Computed values

Formula & System & Method & Remark & Shortest bond from adsorbate Cl to surface Ta [Å] & Shortest bond from adsorbate W to surface N [Å] & Largest W-Cl bond length change, adsorbed minus free molecule [Å] \\
\hline
WCl$_{6}$(ads) on bare cubic-phase TaN(100), distorted & molecularly adsorbed at 0.65 per nm² & r²SCAN+rVV10 & the thin slab distorts; the surface is metastable, as it has a lower form; at best metastable, as a reacted form is lower in r2SCAN+rVV10 & 2.48 & 2.15 & 0.263 \\